With hybrid DFT (HSE06), we obtain for a Ga$_\text{Ti}$ center in rutile TiO$_2$ (charge 0, spin 1/2, about C1 symmetry, nucleus: Ti with 6 O at 1.81 to 2.14 Å, 2.14 Å from the atom with the most spin) a net p spin on the atom (in its PAW sphere) of -0.003 electrons and a net d spin on the atom (in its PAW sphere) of -0.014 electrons.

Calculations on Al on Hf's site next to N on O's site in monoclinic HfO2 (P21/c) (charge +3, spin 1/2, on the O site with 3 Hf at a mean 2.08 Å, about C1 symmetry, nucleus: O with 1 N at 1.35 Å and 2 Hf at 2.16 to 2.29 Å, 1.35 Å from the atom with the most spin) with hybrid DFT (HSE06) yield a net p spin on the atom (in its PAW sphere) of 0.077 electrons.

Calculations on an O$_\text{P}$ center in 3C-GaP (charge 0, spin 1/2, about C3v symmetry, nucleus: O with 3 Ga at 2.00 Å, part of the defect, 2.9 Å from the atom with the most spin) with hybrid DFT (HSE06) yield a net p spin on the atom (in its PAW sphere) of 0.029 electrons.

With hybrid DFT (HSE06), we obtain for a N$_\text{i}$ center in baddeleyite (ZrO$_2$) (charge +2, spin 1/2, about C1 symmetry, nucleus: N with 2 O at 1.35 to 1.36 Å and 3 Zr at 2.41 to 2.93 Å, part of the defect and with the most spin) a net p spin on the atom (in its PAW sphere) of 0.497 electrons.

Calculations on a N$_\text{i}$ center in β-Si$_3$N$_4$ (charge -2, spin 1/2, about C1 symmetry, nucleus: N with 3 Si at 1.70 to 1.83 Å, 2.3 Å from the atom with the most spin) with hybrid DFT (HSE06) (remark: this charge is never the stable one) yield a net p spin on the atom (in its PAW sphere) of 0.060 electrons.

Calculations on Ge on N's site in wurtzite GaN (P63mc) (charge +2, spin 3/2, about C3v symmetry, nucleus: N with 4 Ga at 1.90 to 1.97 Å, 3.2 Å from the atom with the most spin, mean of 3 alike) with hybrid DFT (HSE06) yield a net p spin on the atom (in its PAW sphere) of 0.061 electrons.

Calculations on a N$_\text{O}$ center in HfZrO$_4$ (Pc, #7) (polar orthorhombic phase, Hf and Zr in alternate (001) planes, charge 0, spin 1/2, on the O site with 2 Hf and 1 Zr at a mean 2.11 Å, about C1 symmetry, nucleus: N with 2 Hf at 2.10 to 2.18 Å and 1 Zr at 2.20 Å, part of the defect and with the most spin) with hybrid DFT (HSE06) (remark: this charge is never the stable one) yield a net p spin on the atom (in its PAW sphere) of 0.521 electrons.

Calculations on a Cu$_\text{Ga}$ center in beta-Ga$_2$O$_3$ (charge +1, spin 3/2, on the Ga site with 6 O at a mean 2.00 Å, about Cs symmetry, nucleus: O with 3 Ga at 1.88 to 2.10 Å and 1 Cu at 1.94 Å, 1.94 Å from the atom with the most spin) with hybrid DFT (HSE06) yield a net p spin on the atom (in its PAW sphere) of 0.173 electrons.

With hybrid DFT (HSE06), we obtain for a Na$_\text{i}$ center in quartz (SiO$_2$) (P3$_2$21, #154) (charge 0, spin 1/2, about C1 symmetry, nucleus: O with 2 Si at 1.60 to 1.72 Å and 1 Na at 2.18 Å, 1.72 Å from the atom with the most spin) (remark: this charge is never the stable one) a net p spin on the atom (in its PAW sphere) of 0.010 electrons.

With hybrid DFT (HSE06), we obtain for a V$_\text{Al}$ center in wurtzite AlN (P6$_3$mc, #186) (charge -1, spin 1, about Cs symmetry, nucleus: N with 4 Al at 1.89 to 1.93 Å, 2.88 Å from the atom with the most spin, mean of 3 alike) a net p spin on the atom (in its PAW sphere) of 0.026 electrons.

With hybrid DFT (HSE06), we obtain for the (F$_\text{O}$ + H$_\text{i}$) complex in corundum (Al$_2$O$_3$) (charge -1, spin 1/2, about C1 symmetry, nucleus: O with 4 Al at 1.84 to 2.13 Å, 2.13 Å from the atom with the most spin) (remark: this charge is never the stable one) a net p spin on the atom (in its PAW sphere) of 0.026 electrons.

With hybrid DFT (HSE06), we obtain for the (N$_\text{O}$ + Zn$_\text{i}$) complex in wurtzite ZnO (P6$_3$mc, #186) (charge +2, spin 1/2, about C1 symmetry, nucleus: O with 4 Zn at 1.92 to 2.02 Å, 3.22 Å from the atom with the most spin) a net p spin on the atom (in its PAW sphere) of 0.037 electrons.